Calculated properties

CsCl-type TiRh, DFT-r2SCAN optimised crystal structure by PBEsol + Boltzmann transport with a constant relaxation time (remark: the same calculation in r2SCAN missed its lab check on Hall coefficients for a constant mean free path; the lattice has imaginary phonons at 295 K in one or more functionals) → ordinary low-field Hall coefficient R_H at 295 K (negative for electrons) -0.875 ×10⁻¹⁰ m³/C